Computed values

| compound | case | theory | remark | core-level O 1s binding-energy shift (relative to its element's mean in the defect-free film) [eV] |
|---|---|---|---|---|
| amorphous InGaZnO4 | O atom (neighbours Ga at 1.85 Å (which has 4 O), Ga at 1.89 Å (4 O), Zn at 1.93 Å (4 O)), defect-free, quenched sample 5 | LAK ΔSCF on r²SCAN geometries | not checked against measurements; a learned potential made the glass | 0.69 |